Computed values

Crystal & System & Method & Remark & Result \\
\hline
freestanding (001)-oriented antipolar Pbca HfO$_{2}$ thin film with a thickness of 6 cation layers & indexed on a 10.0 × 5.2 × 5.0 Å cell, with 2 × (O replaced by NH) on each face per 52 Å² cell & r²SCAN+rVV10 & the same calculation in HSE06 missed its lab check; sensitive to the arrangement of H; the k-mesh can miss a band edge & IE from the bulk valence band edge (two-face mean) 6.83 eV \\
Pca2_1 Hf$_{0.5}$Zr$_{0.5}$O$_{2}$ (001) slab in vacuum (4 cation layers) & polar axis c, Hf and Zr in alternate planes, bare, faces named by its polarization as cut & HSE06 on r²SCAN+rVV10 geometries & not checked against measurements; the film left that phase as it relaxed, and what it became depends on the search; the k-mesh can miss a band edge & IP of the P+ surface 8.05 eV; ionization potential of the negatively polarized surface 8.05 eV; depth of the conduction band minimum below the vacuum level of the positive polar face 2.83 eV; EA of the negatively polarized surface 2.84 eV; computed E$_{gap}$ (counting any surface states) 5.22 eV \\
Pca2_1 ZrO$_{2}$ (110) slab in vacuum (8 cation layers) & polar axis c, with 3 HF taken up on each face per 37 Å² cell & one-shot HSE06 on r²SCAN+rVV10 orbitals and geometries & this method missed its lab check; sensitive to the arrangement of H; the k-mesh can miss a band edge & IE from the bulk valence band edge (two-face mean) 8.61 eV \\